DFT results

r2SCAN+D3(BJ) predicts that a two-dimensional (2D) nanosheet of ordered WS0.25Se1.75 (Cm, no. 8) (1 layer thick) (remark: doubtful) has an E_vac − E_CBM of 3.59 eV.